DFT results

Pt3Ni in Pmmm, (110) surface, 6.6 Å film by PET-OMat-S (machine-learned potential) → surface energy 1.62 J/m2
Pd5PtPb14 in No. 107 by PET-OMAD-S (machine-learned potential) → bulk modulus 66 GPa
Mn6Co5Ge in No. 65 by DFT (PBEsol) → net moment 2.05 μB/atom
ordered Si0.5Sn0.5 in No. 199, (001) slab, H-capped slab of thickness 7.1 Å by PET-OMat-S (machine-learned potential) → surface energy relative to the bulk and H2 molecules 0.028 J/m²
CaIrO3 in No. 148, (0001) slab, film 19.4 angstroms in thickness by DFT (PBEsol) → surface energy 0.65 J/m2
La2AgAuGa4 in Amm2 by DFT (r2SCAN) → density 8.452 g/cm³, mean distance to the nearest neighbour 2.787 Å, lattice constant a 6.709 Å, lattice constant b 4.757 Å, lattice constant c 10.61 Å, mean distance from Au to its 11 nearest neighbours 3.058 Å
In3AsSb2 in No. 36, (100) slab, film 8.7 angstroms in thickness by PET-OMat-S (machine-learned potential) → surface energy 0.27 J/m2
ZrPdGe in No. 62, (001) slab, film 3.8 angstroms in thickness by hybrid DFT (HSE06) (remark: doubtful: it includes the strain energy of another functional's geometry) → surface energy 2.09 J/m2
In2AlPSb2 in No. 156, V_Sb (q = 0) center (site 2 of 4), 48-site supercell by DFT (r2SCAN) → mean outward shift of the defect site's first shell of neighbours -0.264 Å, largest shift of a host atom 0.478 Å
Pd6NiAu2Sn6 in No. 156, In_Sn center (site 4 of 6), 1/18 substitution by hybrid DFT (HSE06) → density of states within about 0.4 eV of the Fermi level 0.310 states/eV per atom
ordered In0.75Ga0.25P0.25Sb0.75 in No. 160, Si_P center, 1/4 substitution by PET-OMat-S (machine-learned potential) → substitution energy 0.99 eV
Zn3BPO7 in Cm by SevenNet-l3i5 (machine-learned potential) → energy of formation -1.91 eV/atom
TiCuGeSi in No. 129, (100) slab, film 5.4 angstroms in thickness by CHGNet 0.3.0 (machine-learned potential) → surface energy 1.09 J/m2
Ra2GeO4 in I4/mmm, (001) surface, 13.3 Å film by DFT (r2SCAN) → surface energy 0.27 J/m2
Sc4Ag2CuAl in No. 166, (11-20) slab, film 7.1 angstroms in thickness by DFT (PBEsol) → work function 3.78 eV
AlB2-type TiB2 in No. 191, Re_Ti center, 1/8 substitution by MS0 (remark: doubtful: it includes the strain energy of another functional's geometry) → substitution energy 3.47 eV
Y2GaSnGe in No. 11, V_Y (q = 0) center, 30 atoms per supercell, pure elements as reference by SOGGA (remark: doubtful: it includes the strain energy of another functional's geometry) → defect formation energy 3.95 eV
Pt6Ni2Al, thin (001)-oriented layer, roughly 8 angstroms thick, using the ordered phase's crystallographic axes, outermost platinum atoms replaced by palladium by PBEsol+SOC → net moment 0.09 μB/atom
Li6TaBiO8 in No. 42 by DFT (r2SCAN) → volume 9.8 Å³/atom
ordered Ge0.75Si0.25 in No. 11, (001) slab, H-capped slab of thickness 13.0 Å by hybrid DFT (HSE06) → ionization energy 4.66 eV
Ba2OsInO6 in No. 225, La_Ba center, 1/8 substitution by optB86b-vdW (remark: not the ground state; doubtful: it includes the strain energy of another functional's geometry) → substitution energy -1.02 eV
Cd2SnSe2S2 in No. 1 by DFT (PBEsol) → energy of formation -0.47 eV/atom
Ta2O5 in No. 59, Ce_Ta center, Ce doping level: 12.5% by PBE0 → calculated widest gap near the Fermi level 2.671 eV, calculated gap between filled and empty levels 0.000 eV; vs experiment: undoped Ta2O5 (phase not stated): band gap 4.0 eV
LaO in No. 217, (001) slab, film 11.1 angstroms in thickness by r2SCAN+D3(BJ)-ATM → surface energy 0.69 J/m2
Y2ZrN3 in No. 164, (10-10) slab, film 11.6 angstroms in thickness by vdW-DF3-opt2 (remark: doubtful: it includes the strain energy of another functional's geometry) → surface energy 2.54 J/m2
DyNi2Si2 in No. 139 by DFT (r2SCAN) → volume 14.8 Å³/atom
In5Ga2Sn4 in No. 12, Pb_Sn center (8-fold site), 1/12 substitution by r2SCAN+SOC (remark: doubtful) → density of states within about 0.4 eV of the Fermi level 0.435 states/eV per atom
Sc5PtNi4 in No. 123, V_Sc (q = 0) center (site 3 of 3), 40 atoms per supercell, pure elements as reference by DFT (r2SCAN) → defect formation energy 2.91 eV
rock-salt TiC by optPBE-vdW → density of states within about 0.4 eV of the Fermi level 0.161 states/eV per atom
ordered Ge0.9Si0.1 in No. 82, H_i (q = 0) center, in the silicon-rich limit, using a cell of 40 atoms by SOGGA (remark: doubtful: it includes the strain energy of another functional's geometry) → defect formation energy 1.22 eV
zinc-blende ZnSe in F-43m, Te substituting for Se, 1 in 16 by DFT-LDA (remark: doubtful: it includes the strain energy of another functional's geometry) → substitution energy 0.69 eV
ZrRh3B in No. 221, Au_Rh center, 1/24 substitution by hybrid DFT (HSE06) (remark: doubtful: it includes the strain energy of another functional's geometry) → substitution energy 3.20 eV